Calculated properties

MgHgZn4S6 (No. 156), neutral antisite Mg on the Zn sublattice (Mg_Zn) (site 4 of 4), supercell of 36 atoms by PBEsol+D3(BJ) → computed largest gap near E_F 1.165 eV, computed ε(lowest unoccupied) − ε(highest occupied) 1.165 eV
Zr2Co2Cu (No. 127) by PET-OMat-S (machine-learned potential) (remark: without LO-TO splitting) → highest Γ-point phonon frequency 240 cm-1
Mg2HgZn3S6 (No. 8) by HSE06 → computed largest gap near E_F 2.760 eV, computed ε(lowest unoccupied) − ε(highest occupied) 2.760 eV
MoNi5 (P-62m), (10-10) surface, 7.5 Å film by LDA → DOS within ~0.2 eV of E_F 1.202 states/eV per atom
Mg2RhSi (No. 194), neutral Rh vacancy (V_Rh), supercell of 32 atoms by HSEsol → DOS within ~0.4 eV of E_F 0.180 states/eV per atom
α-Ga2O3, W substituting for Ga (W_Ga), substitution level 1/16 by r²SCAN → cell length a 5.019 Å, lattice constant c 13.50 Å, avg. dopant–NN distance (6 neighbors) 2.092 Å, lattice volume change on a per-atom basis 1.874 %
(110) chalcopyrite CdSnSb2 surface, film 4.6 angstroms in thickness by PET-MAD-S 1.6 (machine-learned potential) → E_surf 0.42 J m-2
(110) SrLaCoH6 surface (No. 216), film 7.7 angstroms in thickness by LDA → DOS within ~0.2 eV of E_F 0.479 states/eV per atom, spin polarisation near the Fermi level 25.40 %, maximum local spin moment 0.205 μ_B
Cs2KZrOF5 (No. 107), neutral F vacancy (V_F) (6-fold site), 30-atom cell, chemical potentials of the pure elements by HSE06 (remark: doubtful: it includes the strain energy of another functional's geometry) → formation enthalpy 6.56 eV
Pb4O2SBr2 (No. 12), 2D form, 1-layer by r²SCAN → reciprocal of the direction-averaged inverse hole effective mass 0.598 m₀
Zr2NiS4 (No. 8), neutral antisite Ni on the S sublattice (Ni_S) (site 2 of 4), supercell of 35 atoms by PBEsol (remark: doubtful: it relaxed to a cell whose proportions differ from the given one's by over 8%) → computed ε(lowest unoccupied) − ε(highest occupied) 0.000 eV
Y2Ni4CuP3 (No. 115), neutral Cu vacancy (V_Cu), 40-atom cell, chemical potentials of the pure elements by r²SCAN → formation enthalpy -0.53 eV
Mo2Re2S5Te3 (Pm), neutral Te vacancy (site 1 of 3), 48-atom cell, from the pure elements by MS-B86bl (remark: doubtful: it includes the strain energy of another functional's geometry) → formation enthalpy 0.82 eV
Rb2PdBr3I (No. 38) by HSE06 → computed band gap 2.37 eV
HfPo (No. 194), neutral Po vacancy (V_Po), supercell of 36 atoms by r²SCAN → DOS within ~0.4 eV of E_F 0.589 states/eV per atom
(001) Ti5Ru6Sb surface (No. 71), film 19.6 angstroms in thickness by r²SCAN+SOC (remark: doubtful: it includes the strain energy of another functional's geometry) → E_surf 2.91 J m-2